Simulation summary

formula, space group, case, theory, remark, "aluminum 2p initial-state core-level shift (CLS) in binding energy with respect to the pristine crystal, for the one atom with the lower value among 2 inequivalent types 2.2 Å from the center of the defect [eV]", "initial-state Al 2p core-level shift (CLS, binding-energy scale) from pristine bulk for one atom in the shell 2.2 Å from the defect center, higher in value of the shell's 2 site classes [eV]", initial-state ΔBE(Al 2p) vs. defect-free crystal (single atom at r = 2.4 Å from defect center) [eV], initial-state ΔBE(Al 2p) vs. defect-free crystal (single atom at r = 3.4 Å from defect center) [eV], initial-state ΔBE(Al 2p) vs. defect-free crystal (single atom at r = 3.8 Å from defect center) [eV], initial-state ΔBE(Al 2p) vs. defect-free crystal (single atom at r = 4.7 Å from defect center) [eV]
α-Al2O3, R-3c, "Zn_Al–V_O pair, charge -1", r²SCAN, "such values missed their lab check, which had only other elements", -0.37, -0.27, -0.21, -0.87, -0.65, -0.66